Simulation summary

DyV2Ga4 in I4/mmm by r2SCAN → energy of formation -0.5 eV/atom
Y2SbO2 in I4/mmm by r2SCAN → energy of formation -3.0 eV/atom
NbV2O6 in P1 by r2SCAN+U → energy of formation -2.6 eV/atom
Na3InCl6 in P-31c by r2SCAN+rVV10 → energy of formation -1.9 eV/atom